When F at the O position (F(O)) (site 2 of 6) in MgZn5O6 (space group P3m1, trigonal) (site fraction 1/18) is calculated with DFT (PBEsol), the computed largest eigenvalue gap in the neighborhood of the Fermi level is 0.593 eV and the computed highest occupied to lowest unoccupied eigenvalue gap is 0.000 eV.

When the (001) surface of C49 hafnium digermanide (3.8 Å slab) is calculated with DFT (PBEsol), the surface energy σ is 1.46 J/m2.

We ran SevenNet-0 (machine-learned potential) on BaCuO3 (space group P63/mmc, hexagonal) and found that its B0 is 79 GPa.

In experiments on ZnO (zincite, P63mc), the density is 5.675 g/cm³ (298 K, theoretical, from X-ray diffraction). We ran DFT (PBE) on ZnO (space group Pm-3n) and found that its density is 4.462 g/cm^3, its average nearest-neighbor distance is 2.003 angstrom, its length of lattice vector a is 5.664 angstrom and its average bond length from Zn to its 4 closest atoms is 2.003 angstrom.